First-principles data

crystal; symmetry; case; method; remark; result
hexagonal ZrSiC2; P63mc; -; HSE06@PBE; -; calculated minimum direct energy gap 1.653 eV
monoclinic AlGa4PAs4(010) slab; Cm; t_film = 4.0 Å; DFT-PBEsol; -; VBM depth below vacuum 5.38 eV
hexagonal Mg2PCl; P-6m2; -; DFT-PBEsol; -; "single-crystal elastic constant C33 135.9 GPa; single-crystal elastic constant C44 26.98 GPa; polycrystalline Poisson's ratio ν (Hill average) 0.337; polycrystalline longitudinal sound velocity 5.947 km/s; polycrystalline transverse sound velocity 2.950 km/s; θ_D from elastic constants 349.4 K"
Sc2AlRu3; P-3m1; -; revPBE; doubtful: it includes the strain energy of another functional's geometry; formation energy from the elements -0.54 eV/atom